Calculated properties

1. CaRhB (space group P4/nmm): r2SCAN+rVV10 plasma frequency 1.76 eV, square root of the mean-square Fermi velocity 3.80 ×10⁵ m/s, figure of merit ρ<sub>0λ</sub> 64.6 ×10⁻¹⁶ Ω m², smallest principal plasma frequency 1.47 eV, Drude plasma energy (maximum over directions) 1.89 eV, ρλ along the most favorable axis 55.7 ×10⁻¹⁶ Ω m²
2. Ti<sub>3</sub>MoRh (space group Cmcm): r2SCAN plasma frequency 2.94 eV, square root of the mean-square Fermi velocity 2.70 ×10⁵ m/s, figure of merit ρ<sub>0λ</sub> 17.4 ×10⁻¹⁶ Ω m², smallest principal plasma frequency 2.26 eV, Drude plasma energy (maximum over directions) 3.24 eV, ρλ along the most favorable axis 13.7 ×10⁻¹⁶ Ω m²
3. LaZrZn<sub>2</sub> (space group P4/mmm): r2SCAN plasma frequency 3.43 eV, square root of the mean-square Fermi velocity 3.75 ×10⁵ m/s, figure of merit ρ<sub>0λ</sub> 17.5 ×10⁻¹⁶ Ω m², smallest principal plasma frequency 2.47 eV, Drude plasma energy (maximum over directions) 3.82 eV, ρλ along the most favorable axis 14.5 ×10⁻¹⁶ Ω m²
4. Ti<sub>8</sub>CrGe<sub>2</sub> (space group Immm): r2SCAN plasma frequency 1.91 eV, square root of the mean-square Fermi velocity 2.00 ×10⁵ m/s, figure of merit ρ<sub>0λ</sub> 29.7 ×10⁻¹⁶ Ω m², smallest principal plasma frequency 1.40 eV, Drude plasma energy (maximum over directions) 2.15 eV, ρλ along the most favorable axis 24.6 ×10⁻¹⁶ Ω m²